rev-vdW-DF2 predicts that adsorbed H2O + adsorbed I → adsorbed HI + adsorbed OH on Al-terminated NiAl(100) (remark: not checked against measurements) has a ΔrE for separately adsorbed species of 0.89 eV. rev-vdW-DF2 gives SiH4* → SiH3* + H* on Rh(111) precovered with 11.9 F/nm² (slab cell with a surface area of 1.01 nm²) (remark: not checked against measurements; it may split as it lands; an adsorbed state may be short-lived) a ΔrE for separately adsorbed species of 0.57 eV.